Sn3Cd2SeTe4 (space group R3m) was studied in rMS-RPBEl, where its near-Fermi-level density of states (DOS, window half-width ≈ 0.2 eV) equals 0.091 states/eV per atom.
monoclinic MnZr2Si2 (space group C2/m, #12) was studied in vdW-DF3-opt1, where its near-Fermi-level density of states (DOS, window half-width ≈ 0.2 eV) equals 0.801 states/eV per atom.
orthorhombic PdO2F (space group C2221, #20) ((010) biaxial strain, ε = -3%) was studied in r2SCAN+SOC, where its near-Fermi-level density of states (DOS, window half-width ≈ 0.2 eV) equals 0.455 states/eV per atom, its energy relative to the unstrained structure equals 11.17 meV/atom and its average in-plane stress (tensile positive) equals -5.496 GPa.
TiVN2 (space group R-3m) (+2.4% uniaxial strain along [11-20]) was studied in MS-PBEl, where its near-Fermi-level density of states (DOS, window half-width ≈ 0.2 eV) equals 0.532 states/eV per atom and its mean Fermi speed equals 4.591 10⁵ m/s.